reaction Mo(PhMe)2* → Mo(PhMe)* + PhMe* on Mo(110) by harmonic transition-state theory on rev-vdW-DF2 (remark: this method missed its lab check on barriers; the path may rise further; only an estimate, as no saddle converged) → log10 of the forward rate coefficient in s⁻¹ at 200 °C 0.2, log10 of the forward rate coefficient in s⁻¹ at 300 °C 2.2, log10 of the forward rate coefficient in s⁻¹ at 400 °C 3.6, log10 of the reverse reaction rate per site in s⁻¹ at unit coverages and 300 °C -26.7, log10 of the reactive sticking probability at 300 °C 0.0
reaction Rh(CH3C(O)CC(CH3)O)(acac)* → Rh(acac)* + CH3C(O)CC(CH3)O* on Al/Rh-terminated RhAl(110), acac: acetylacetonate by harmonic transition-state theory on RPBE//rev-vdW-DF2 (remark: the barrier may be too low, as DFT didn't follow the whole path) → log10 of the forward rate coefficient in s⁻¹ at 200 °C 6.6, log10 of the forward rate coefficient in s⁻¹ at 300 °C 7.9, log10 of the forward rate coefficient in s⁻¹ at 400 °C 8.7, log10 of the reverse reaction rate per site in s⁻¹ at unit coverages and 300 °C 7.3
reaction Ru(C6H6)(tmm)* → Ru(C6H6)* + tmm* on Ru(0001), tmm: trimethylenemethane by harmonic transition-state theory on rev-vdW-DF2 (remark: this method missed its lab check on barriers; the path may rise further; only an estimate, as no saddle converged) → log10 of the forward rate coefficient in s⁻¹ at 200 °C -5.6, log10 of the forward rate coefficient in s⁻¹ at 300 °C -2.6, log10 of the forward rate coefficient in s⁻¹ at 400 °C -0.5, log10 of the reverse reaction rate per site in s⁻¹ at unit coverages and 300 °C -26.3, log10 of the reactive sticking probability at 300 °C -4.0
CCC(ads) → C2(ads) + C(ads) on θ-CuAl₂(001) with Al termination by harmonic transition-state theory on optB88-vdW//rev-vdW-DF2 (remark: the same calculation in rev-vdW-DF2 missed its lab check on barriers; the surface itself rearranges; a much lower path may exist) → log10 of the forward rate coefficient in s⁻¹ at 200 °C -1.4, log10 of the forward rate coefficient in s⁻¹ at 300 °C 1.2, log10 of the forward rate coefficient in s⁻¹ at 400 °C 3.0, log10 of the reverse reaction rate per site in s⁻¹ at unit coverages and 300 °C 1.6
Mo(CO)₃* dissociation to Mo(CO)₂* + CO* on Si-terminated MoSi₂(112) (tetragonal phase) by harmonic transition-state theory on RPBE//rev-vdW-DF2 → log10 of the forward rate coefficient in s⁻¹ at 200 °C 4.0, log10 of the forward rate coefficient in s⁻¹ at 300 °C 5.5, log10 of the forward rate coefficient in s⁻¹ at 400 °C 6.6, log10 of the reverse reaction rate per site in s⁻¹ at unit coverages and 300 °C 9.8
F* + Si₂H₆* → HF* + SiH₃SiH₂* on Ru/Si-terminated CsCl-type RuSi(110) by harmonic transition-state theory on r2SCAN+rVV10//rev-vdW-DF2 (remark: the same calculation in rev-vdW-DF2 missed its lab check on barriers; an adsorbate has partly split) → log10 of the forward rate constant in site⁻¹ s⁻¹ at 200 °C and unit coverages -2.0, log10 of the forward rate constant in site⁻¹ s⁻¹ at 300 °C and unit coverages 0.7, log10 of the forward rate constant in site⁻¹ s⁻¹ at 400 °C and unit coverages 2.6
reaction cyclo[CH(SiCl3)CHCHCHCH]* → cyclo[CH(SiCl2)CHCHCHCH]* + Cl* on Ni/Si-terminated NiSi(010) (axes b < a < c) by harmonic transition-state theory on r2SCAN+rVV10//rev-vdW-DF2 (remark: the same calculation in rev-vdW-DF2 missed its lab check on barriers) → log10 of the forward rate coefficient in s⁻¹ at 200 °C -2.8, log10 of the forward rate coefficient in s⁻¹ at 300 °C 0.0, log10 of the forward rate coefficient in s⁻¹ at 400 °C 2.0, log10 of the reverse reaction rate per site in s⁻¹ at unit coverages and 300 °C -9.6, log10 of the reactive sticking probability at 300 °C 0.0
the reaction Ta(CH3)* + H* → Ta* + CH4* on Si-terminated TaSi2(10-12) by harmonic transition-state theory on r2SCAN+rVV10//rev-vdW-DF2 (remark: the same calculation in rev-vdW-DF2 missed its lab check on barriers; the saddle is only one stage's, and another may be higher; DFT didn't follow the whole path) → log10 of the forward rate constant in site⁻¹ s⁻¹ at 200 °C and unit coverages 1.4, log10 of the forward rate constant in site⁻¹ s⁻¹ at 300 °C and unit coverages 3.4, log10 of the forward rate constant in site⁻¹ s⁻¹ at 400 °C and unit coverages 4.8, log10 of the reverse reaction rate per site in s⁻¹ at unit coverages and 300 °C 10.0
loss of one F atom from adsorbed AlCl₂F to the Al/Ni-terminated NiAl(110) surface, leaving AlCl₂* and F* by harmonic transition-state theory on r2SCAN+rVV10//rev-vdW-DF2 (remark: the same calculation in rev-vdW-DF2 missed its lab check on barriers) → log10 of the forward rate coefficient in s⁻¹ at 200 °C 5.3, log10 of the forward rate coefficient in s⁻¹ at 300 °C 6.7, log10 of the forward rate coefficient in s⁻¹ at 400 °C 7.7, log10 of the reverse reaction rate per site in s⁻¹ at unit coverages and 300 °C 12.0, log10 of the reactive sticking probability at 300 °C 0.0
elementary step CH₃CO* + * → CH₂CO* + H* on Rh(111) by harmonic transition-state theory on r2SCAN+rVV10//rev-vdW-DF2 (remark: the same calculation in rev-vdW-DF2 missed its lab check on barriers; the slab's lower magnetic state isn't used) → log10 of the forward rate coefficient in s⁻¹ at 200 °C 6.3, log10 of the forward rate coefficient in s⁻¹ at 300 °C 7.3, log10 of the forward rate coefficient in s⁻¹ at 400 °C 8.0, log10 of the reverse reaction rate per site in s⁻¹ at unit coverages and 300 °C 7.5
dissociation of H from adsorbed BHOC(CH₃)(CHC(CH₃)(O)), leaving BOC(CH₃)(CHC(CH₃)(O))* with H* also adsorbed, at Co(0001) by harmonic transition-state theory on rev-vdW-DF2 (remark: this method missed its lab check on barriers) → log10 of the forward rate coefficient in s⁻¹ at 200 °C 10.9, log10 of the forward rate coefficient in s⁻¹ at 300 °C 11.4, log10 of the forward rate coefficient in s⁻¹ at 400 °C 11.8, log10 of the reverse reaction rate per site in s⁻¹ at unit coverages and 300 °C 11.2
SiH₂N(CH₃)₂* fragmentation step giving N(CH₃)₂* + SiH₂* on a CoSi(100) slab with an Co/Si mixed termination by harmonic transition-state theory on optB88-vdW//rev-vdW-DF2 (remark: the same calculation in rev-vdW-DF2 missed its lab check on barriers; further bonds break past the saddle) → log10 of the forward rate coefficient in s⁻¹ at 200 °C 1.3, log10 of the forward rate coefficient in s⁻¹ at 300 °C 3.7, log10 of the forward rate coefficient in s⁻¹ at 400 °C 5.3, log10 of the reverse reaction rate per site in s⁻¹ at unit coverages and 300 °C 5.3